At the PBE level, In4Ga4Se6TeS (space group Amm2) (+1% uniaxial strain along [010]) shows a density of states within about 0.4 eV of the Fermi level of 0.053 states/eV per atom, an energy relative to the unstrained cell of 0.192 meV/atom and a uniaxial stress, positive in tension of 0.278 GPa.
At the LDA+SOC level, cubic GaMn3 (space group No. 225) (no spin) shows a density of states within about 0.4 eV of the Fermi level of 1.650 states/eV per atom.
According to PBEsol, orthorhombic Co5Ge4Ni3 (space group No. 25) has a density of states within about 0.4 eV of the Fermi level of 0.875 states/eV per atom, a spin polarisation near the Fermi level of -9.20 % and a largest spin moment on one atom of 0.257 μB.
At the r2SCAN+rVV10 level, orthorhombic AlSn3V12 (space group No. 47) (at 10 GPa) (remark: doubtful) shows a density of states within about 0.4 eV of the Fermi level of 1.110 states/eV per atom.